DFT results

With r2SCAN+rVV10, we obtain for wurtzite ZnO with Ca on 4.17% of the cation sites (stress-free, one quasi-random Zn46Ca2O48 cell, single domain) (remark: not checked against measurements) a stiffness coefficient C11 of 205 GPa, a stiffness coefficient C12 of 131 GPa, a stiffness coefficient C13 of 117 GPa, a stiffness coefficient C33 of 205 GPa and a stiffness coefficient C44 of 36 GPa.
With LAK on r2SCAN geometries, we obtain for a Zn atom (neighbours O at 1.88, 1.96 and 2.08 Å; nearest metal Ga at 2.58 Å; 2.09 Å from the defect) at an O vacancy (charge +1; the missing O was bonded to 2 Ga and 1 Zn; nearest metals Ga at 1.5 Å, Ga at 2.0 Å, Zn at 2.1 Å, Ga at 3.3 Å and Ga at 3.4 Å) in amorphous ternary oxide containing gallium and zinc in a mole ratio of 1 to 1 (remark: a learned potential made the glass; this form is never the stable one in HSE06) a Ns↑ − Ns↓ in the atom's PAW sphere of 0.049 electrons, an α minus β p-electron population in the atom's PAW sphere of 0.062 electrons and a d contribution to the atomic spin moment inside the PAW sphere of 0.018 electrons.
With binary-encounter-Bethe (BEB) theory on Hartree-Fock orbitals with an ωB97M-V threshold, we obtain for gaseous GeClBr3 (name: tribromochlorogermane) (remark: not checked against measurements) a maximum total ionisation cross section by electron impact of 16.8 Å² and an incident electron energy at maximum ionization cross section of 65 eV.
Calculations on the reaction O-H* + Mo(MeCp)(CO)2(NO) → O-Mo(CO)2(NO)* + MeCpH (Mo(MeCp)(CO)2(NO) = dicarbonyl(methylcyclopentadienyl)(nitrosyl)molybdenum) at a full inhibitor layer of acetic acid (bound by AcOH + OH* → C2H3O2* + H2O; 5.4 per nm²), less one molecule per cell, on amorphous Al₂O₃ surface with an OH density of 7.2 nm⁻² (1.11 nm² cell, gas at 10 Pa) with transition-state theory on optB88-vdW//r2SCAN+rVV10 (remark: not checked against measurements; a higher saddle may lie on the way; an unconfirmed saddle; one patch of a glass that a learned potential made; the reference layer relaxed to a lower form; the slab has a lower form; with estimated vibrations) yield a log10 of the first-order rate constant for reaction of the adsorbed species, in s⁻¹, at 250 °C of -15.0.
With harmonic transition-state theory on RPBE//rev-vdW-DF2, we obtain for the dissociation of adsorbed TiH(NH₂)Cl into adsorbed TiH(NH₂) and Cl on the N/Ti-terminated TiN(100) surface a log10 of the forward rate constant in s⁻¹ at 200 °C of -0.8, a log10 of the forward rate constant in s⁻¹ at 300 °C of 1.6, a log10 of the forward rate constant in s⁻¹ at 400 °C of 3.2 and a log10 of the reverse rate coefficient in s⁻¹ per surface site at 300 °C, for unit coverages of the reacting species of 9.9.
With r2SCAN ΔSCF on r2SCAN+rVV10 geometries, we obtain for a surface N atom (bonded to 2 H and Si, and to Ti of the adsorbate; donating an H bond to N; 0.1 Å above the adsorbate-free surface's top heavy atom) beside intact adsorbed Ti(OiPr)4 on (0001) face of beta-Si₃N₄ bearing 6.0 NH₂ and 6.0 NH species per square nanometre (coverage 0.67 per nm²) (remark: its lab check passed, but had no case like this) a BE(N 1s) relative to E_vac of the surface prior to adsorption (single-line experimental calibration) of 402.26 eV, a N 1s chemical shift referenced to the substrate's own N 1s line of 1.84 eV, a N 1s CLS in the initial-state approximation, relative to the substrate peak of 1.21 eV and a core-hole screening contribution to the N 1s BE shift relative to the substrate signal of 0.63 eV.
With PBEsol (partly with r2SCAN force constants) + T-matrix and Boltzmann transport, we obtain for a substitutional sulfur atom (SGe) in Ge-I (neutral) (remark: the same calculation in r2SCAN missed its lab check; rough, as its electronic state depends on the k-points; the host's gap nearly or wholly closes in this functional; the force constants are rough) a lattice thermal conductivity at 300 K for a defect concentration of 1 × 10¹⁷ cm⁻³ of 49.9 W/mK, a κL at 300 K with 1 × 10¹⁸ defects/cm³ of 49.4 W/mK, a κL at 300 K with 1 × 10¹⁹ defects/cm³ of 45.4 W/mK, a lattice heat conductivity for 1 × 10²⁰ defects per cubic centimetre at 300 K of 30.2 W/mK and a lattice thermal conductivity at 300 K for a defect concentration of 1 × 10²¹ cm⁻³ of 11.8 W/mK.
With HSE06 ΔSCF on r2SCAN+rVV10 geometries, we obtain for a C atom (in a molecule with no bond to the surface; bonded to H, 2 C and Hf; one of 8 alike) of intact adsorbed Hf(MeCp)2Me(OMe) on OH-terminated amorphous SiO₂ (4.1 OH nm⁻²) (coverage 0.69 per nm²) (remark: not checked against measurements; one small patch, and a learned potential made the glass; the surface is metastable, as it has a lower form) a core-level C 1s binding-energy shift (relative to C bonded to H, 2 C and Hf in gaseous Hf(MeCp)2Me(OMe), 1.41, 1.42 and 2.52 Å from its heavy neighbours) of 0.14 eV.
Calculations on the removal of one surface atom as Rh(g) on clean Rh(100) surface after uptake of 0.9 O atoms/nm² (1.15 nm² cell) with r2SCAN+rVV10 (remark: not checked against measurements; an upper bound; its electronic state is in doubt) yield an energy required for removal at the least strongly held site found, any ligands being taken from the surface of 6.27 eV.
With a collision-limit estimate on ωB97M-V//PBE0-D3(BJ), we obtain for the gas-phase reaction SbBr3 → SbBr2 + Br (remark: not checked against measurements) an upper-limit estimate of log10(k∞ / s⁻¹) at T = 200 °C of -11.2, an upper-limit estimate of log10(k∞ / s⁻¹) at T = 300 °C of -6.2 and an upper-limit estimate of log10(k∞ / s⁻¹) at T = 400 °C of -2.8.
With rev-vdW-DF2, we obtain for the splitting of adsorbed Ta(NH)I into adsorbed TaNI and one hydrogen adatom on the nitrogen-terminated (101̄1) plane of epsilon-phase TaN (remark: this method puts whole depositions too far uphill) a ΔEr (each adsorbed species calculated separately) of -0.69 eV.
With RPBE//rev-vdW-DF2, we obtain for scission of SiFI₃* into SiFI₂* and I* on the (011) face of IrSi terminated by Si (axes b < a < c) (remark: no saddle, as the path falls straight to the products; the reactant is unbound in this method, so this means little; the top lies below the separated reactants or products) a barrier along the proposed path, relative to the adsorbed reactant of -0.02 eV.
Calculations on CH₃NHCH/CoAl(110) with mixed Al/Co termination with optB88-vdW//rev-vdW-DF2 (remark: the same calculation in rev-vdW-DF2 missed its lab check; some starts fell apart, so it may be short-lived) yield a ΔE_form with CH₄, NH₃ and H₂ gases as the energy reference of 1.62 eV.
Calculations on a Ga atom (bonded to 4 O; 2.90 Å from the defect) at interstitial H (charge +1; as a hydroxyl; nearest metals In at 2.5 Å, Zn at 2.7 Å, In at 2.8 Å, Ga at 2.9 Å and In at 3.1 Å) in amorphous InGaZnO_x (In/Ga/Zn molar ratio 2/1/2) with HSE06 on r2SCAN geometries (remark: such values missed their lab check; a learned potential made the glass) yield a C_Q(⁷¹Ga) of -15.6 MHz.
With r²SCAN, we obtain for N on P's site next to a vacancy of P in zinc-blende GaP (space group F-43m) (in its lowest form at each charge) (remark: not checked against measurements) a trace of the relaxation volume tensor for q = +1, EF at the VBM of -27.1 Å3, a defect relaxation volume in charge state +1 at EF = E_CBM of -30.2 Å3, a lowest (most negative or least positive) strain derivative of the formation energy among defect orientations, (001) biaxial tension, charge state +1, Fermi level at the valence band maximum of 112 meV/%, a maximum dE_f/dε over defect orientations for biaxial tensile strain in the (001) plane, q = +1, EF at the VBM of 224 meV/%, a lowest slope of formation energy vs. tensile strain among defect orientations, uniaxial stress along [110], charge +1, Fermi level at the valence band maximum of 25 meV/% and an upper limit over orientations of the formation energy vs. tensile strain slope, uniaxial stress along [110], charge +1, Fermi energy at the valence band edge of 157 meV/%.
With HSE, we obtain for near-interface Sn_Ga in an a-Al₂O₃/a-InGaZnO₄ stack (2.5 Å into the amorphous InGaZnO4 from interface 1) (remark: one site in one model; shallow levels aren't counted) a stable charge state q for any EF in the a-InGaZnO₄ gap of 1 e.
With HSE06 on r2SCAN+rVV10 geometries, we obtain for a vacuum-separated HfO₂ (111) slab containing 2 cation planes and constructed from the non-centrosymmetric orthorhombic structure (space group Pca2_1) (polar axis c, 1×2 cell, with 1 × (O²⁻ added on the positive face and O²⁻ taken off on the negative face) per 90 Å² cell, faces named by its polarization as cut) (remark: not checked against measurements; the film left that phase as it relaxed, and what it became depends on the search; the k-mesh can miss a band edge) an ionisation potential at the positive polar surface of 7.47 eV, an ionization potential (IP) of the negative polar face of 7.97 eV, an electron affinity E_vac − EC on the side with positive bound polarization charge of 2.02 eV, a depth of the conduction band minimum below the vacuum level of the negative polar face of 2.52 eV and a calculated electronic band gap (counting any surface states) of 5.45 eV.
With rev-vdW-DF2, we obtain for the reaction CH3C(CH2)(CH3)N* → CH3C(CH2)CH3* + N* on W(110) a carbon-nitrogen distance in the activated complex (bond being broken) of 1.98 angstrom, a rigid-slab imaginary frequency at the first-order saddle point, given as a positive number of 385 cm-1, a Bader charge on the adsorbate in the transition state (net) of -1.40 e and a ZPE correction to the forward barrier of -0.09 eV.
Calculations on missing O atom near the interface of a GeO₂ film on Ge(001) (0.6 Å into the amorphous GeO2 from interface 1, total charge 0, reaction: Ge-Ge + HF → Ge-F + H-Ge) with HSE06 + transition-state theory with a kT/h prefactor (remark: one path at one site in one model; the bonds that change differ from those named; may include a change elsewhere in the stack; the products have a lower arrangement; not checked against measurements) yield a decadic logarithm of the ZPVE-corrected rate constant of the reverse reaction in s⁻¹ at 125 °C of -9.1 and a decadic logarithm of the ZPVE-corrected rate constant of the reverse reaction in s⁻¹ at 400 °C of 0.1.
With PBEsol on rescaled r2SCAN geometries (VASP), we obtain for interstitial Li at the triple Shockley stacking fault (5,3) on (0001) in SiC (space group P63mc) (4H polytype, Zhdanov numbers counted towards the Si face, charge +1, relative to its lowest site in the bulk on the polar fault's lower-energy side) (remark: not checked against measurements; uncertain by about 0.01 eV from the potential step across the fault) a defect site energy at a distance of 2.2 Å from the central plane of the fault in the anion-face direction (coordination: 4 C) of 0.128 eV and a defect site energy at a distance of 4.7 Å from the central plane of the fault in the anion-face direction (coordination: 4 C) of 0.064 eV.
With ωB97M(2)//PBE0-D3(BJ), we obtain for the gas-phase reaction CHICO → CHCO + I a reaction enthalpy ΔrH at T = 298 K of 233.5 kJ/mol.
With RPBE//r2SCAN+rVV10, we obtain for the etch step SF6(g) → 2 F (each on 2 Cu) + SF4 (on 1 Cu), where the SF4 is held only through its F, with no bond from its S to the surface (SF6 breaking its S-F bond) on bare Cu(110) (1.08 nm² cell) (remark: not checked against measurements) a forward activation barrier starting from the adsorbed reactant of 0.20 eV, an ETS − E_separated reactants of 0.40 eV, an activation energy of the reverse reaction of 2.60 eV and an overall energy barrier (largest energy rise from any state to any later state) of 0.40 eV.
Calculations on SiCl₃OC(CH₃)(CHC(CH₃)(O))(a) → SiCl₂OC(CH₃)(CHC(CH₃)(O))(a) + Cl(a) on NiSi (111) with Ni/Si termination with rev-vdW-DF2 (remark: not checked against measurements; a lower, chelated state may have been missed; the surface itself rearranges) yield a ΔEr (each adsorbed species calculated separately) of -1.63 eV.
Calculations on the silyl-transfer reaction Si(OCH₃)₄ + SiH₄ → CH₃OSi(OCH₃)(SiH₃)OCH₃ + CH₃OH in the gas phase with r2SCAN-D4//ωB97X-D3(BJ) (remark: not checked against measurements) yield an enthalpy change of the reaction at 298 K of 134.3 kJ/mol.